Calculated properties

r2SCAN+rVV10 gives the reaction PH2C(CH3)3(g) → PHC(CH3)3* + H* (dissociative adsorption; PHC(CH3)3 goes to the Ga atom and H to the As atom) at two bonded surface atoms (bare Ga and bare As) on clean (2×2)-reconstructed GaAs(111)A surface (1.66 nm² cell) a R(P-Ga) in the transition-state geometry, new bond of 2.38 angstrom, a R(H-As) in the transition-state geometry, new bond of 1.71 angstrom, a TS bond length of the P–H bond that is cleaved of 1.90 angstrom and a lower bound on the TS imaginary frequency of 792 cm^-1.